Computed values

With HSE06, we obtain for Te_Se in ordered GeSe0.75S0.25 [P-1, triclinic] (an ordered alloy, on the 2i site with 3 Ge neighbours at a mean 2.56 Å) a minimum Te–Ge interatomic distance in charge state 0 of 2.71 Å and a Te dopant offset from the lattice site at q = 0 of 0.12 Å.